First-principles data

[HSE06@PBE] In₂ClBr, two-dimensional structure, both in-plane lattice constants changed by +1%: calculated minimum direct energy gap = 3.131 eV